Calculations on the aqueous conversion of [Cu(C5H5N)(H2O)2]⁺ (distorted T-shaped, singlet, ligand bound by 1 ring N) to [Cu(C5H5N)(H2O)]⁺ (linear, singlet, ligand bound by 1 ring N) (balanced by liquid water; ligand, in any protonation state: pyridine) with LC-ωPBE-D3(BJ)/SMD//B3LYP-D4 with no outer waters (remark: not checked against measurements) yield a standard Gibbs energy change at 25 °C of -5.4 kJ/mol.
Calculations on an unsupported 6-cation-layer HfO2 (110) slab cleaved from the tetragonal P42/nmc phase (indexed using lattice constants 3.6 × 3.6 × 5.2 Å, double-sided O adsorption as peroxo species, +1 O per face per lateral cell of 26 Å²) with LDA on r2SCAN+rVV10 geometries (remark: not checked against measurements) yield an energy of the crystal that it was cut from relative to the bulk monoclinic (P21/c) phase of 114.6 meV per cation.
Calculations on RuO4 adsorbed on amorphous MoO3 with 4.1 OH per nm² (a model of molybdenum's native oxide) (1.46 nm² cell) with ωB97M-V//r2SCAN+rVV10 (remark: not checked against measurements; one patch of a glass that a learned potential made) yield a molecular adsorption energy (negative if bound) of -0.53 eV.
With PBEsol, we obtain for magnesium-doped anatase TiO2 (16 f.u. cell, 1 Ti → Mg, 1 additional Mg inserted interstitially) (fully optimized lattice, most stable atomic arrangement found) (remark: the same calculation in r2SCAN+rVV10 missed its lab check; the rutile cell can't hold a distortion that may lower it; these methods wrongly put other TiO2 phases below rutile) an energy relative to the rutile phase of -41.5 meV per formula unit.
With r2SCAN+rVV10, we obtain for wurtzite GaN with 16.7% Sc on the cation sublattice ((0001) film, -2% biaxial strain, Ga40Sc8N48 SQS cell, homogeneous polarization switching via the h-BN-like structure) a volume per cation site (at the transition state) of 23.10 Å³, a c/a ratio (at the transition state) of 1.674 and a calculated band gap (at the transition state) of 2.6 eV.
With r2SCAN, we obtain for Be on a lattice site (Be_Ru) in Ru (P63/mmc, #194) a relaxation volume (216-site supercell) of -3.0 Å³, a distance from the defect atom to the nearest Ru atom of 2.63 Å and a Bader charge of the Be defect atom of 1.40 e.
Calculations on the gas-phase dissociative electron attachment e⁻ + AlMe2(NH3) → AlMe(NH3) + CH3⁻ with B2GP-PLYP-D3(BJ)//ωB97X-D3(BJ) (remark: not checked against measurements) yield a thermochemical threshold energy at 0 K of 2.32 eV.
Calculations on the dissociation of adsorbed NiF2 into adsorbed NiF and F on the Ni/Si-terminated NiSi(111) surface with optB88-vdW//rev-vdW-DF2 (remark: the same calculation in rev-vdW-DF2 missed its lab check; the saddle has no imaginary mode on a rigid slab; the surface itself rearranges; the barrier may be too low, as DFT didn't follow the whole path) yield an activation barrier from the adsorbed reactant of 0.07 eV.
With PBE0-D3(BJ)/SMD//B3LYP-D4, we obtain for Si–Si bond cleavage in the SiGe cluster model Si(GeH3)2(OH)-SiH3 by OH⁻ in aqueous solution (with 3 extra explicit water molecules and 1 M etchant, via an associative route) (remark: this method missed its lab check) a Gibbs energy of the reactant complex relative to the separated reactants (25 °C) of -16.9 kJ/mol, a Gibbs energy of the first transition state relative to the separated reactants (Si-O forms, 25 °C) of 46.7 kJ/mol, a Gibbs energy of the first intermediate relative to the separated reactants (adduct, 25 °C) of 9.5 kJ/mol, a Gibbs energy of the second transition state relative to the separated reactants (Si-Si breaks, 25 °C) of 28.3 kJ/mol, a Gibbs energy of the second intermediate relative to the separated reactants (with the bond broken and a new group on the center, 25 °C) of 12.2 kJ/mol and a Gibbs energy of the third transition state relative to the separated reactants (H transfer, 25 °C) of 9.9 kJ/mol.
With HSE06-D3(BJ)//r2SCAN+rVV10, we obtain for the reaction PH3(g) → PH2* + H* (dissociative adsorption) at the two atoms of one dimer (bare Ge and bare Ge) on clean Si0.5Ge0.5(001)-(2×1) surface of a layer commensurate with the silicon lattice (−2.0% in-plane strain) (2.36 nm² slab cell) (remark: not checked against measurements; one random arrangement of the alloy; the adsorbed state is at another site) an adsorption energy before reaction (negative if bound) of -1.47 eV.
Calculations on MoOI2(a) → MoOI(a) + I(a) on the Mo(110) surface with a preadsorbed oxygen density of 10.7 atoms/nm² (simulation cell of 1.12 nm² in the surface plane) with harmonic transition-state theory on rev-vdW-DF2 (remark: this method missed its lab check on clean surfaces' barriers; the layer rearranges into a higher form than its reference, and a lower one may exist; an adsorbed state may be short-lived; the layer has a lower arrangement that the search missed; the barrier may be too high, as the path starts above the reactants' lowest state; no saddle, and the path may rise further) yield a log10 of the forward rate constant in s⁻¹ (200 °C) of -8.3, a log10 of the forward rate constant in s⁻¹ (300 °C) of -4.7 and a log10 of the forward rate constant in s⁻¹ (400 °C) of -2.2.
Calculations on the Σ3 [1-10] asymmetric tilt grain boundary joining the (110) and (114) planes in rocksalt ZrN with r2SCAN (remark: not checked against measurements; the cut leaves faces that lie above the crystal's plain ones) yield a work of separation of 4.05 J/m².